Calculated properties

Task: estimate the r2SCAN result for Ag₂Ca₅Zn [No. 140].
Answer: mean Bader charge on calcium atoms 1.23 e, mean Bader charge on silver atoms -1.80 e and mean Bader charge on zinc atoms -2.56 e